orthorhombic SnSi3C2Ge2 (Pmm2), +2.4% biaxial strain in (001), no Poisson relaxation by GFN1-xTB (tight binding) => mean density of states in a window of roughly ±0.2 eV centred on EF 0.188 states/eV per atom, E_strained − E_unstrained 15.23 meV atom⁻¹, mean in-plane normal stress in the tension-positive convention 5.642 GPa